Computed values

With LDA (VWN), we obtain for the (100) AuAl₈ surface (I4/mmm) (8.5 Å thick film) (remark: doubtful: it includes the strain energy of another functional's geometry) a surface energy of 1.17 J m⁻².

With HISS+SOC, we obtain for the (11-20) surface of CaZnSbH (R-3m) (6.5 Å film) (remark: doubtful: it includes the strain energy of another functional's geometry) a surface energy of 0.56 J m⁻².

With r2SCAN meta-GGA, we obtain for the (001) surface of NbMn4P2 (P42/mnm) (9.0 Å film) a surface energy of 2.85 J m⁻².

Calculations on the (010) TbSeO₃Cl surface (Pnma) (3.5 Å thick film) with HSE06 hybrid DFT (remark: doubtful: it includes the strain energy of another functional's geometry) yield a surface energy of 0.42 J m⁻².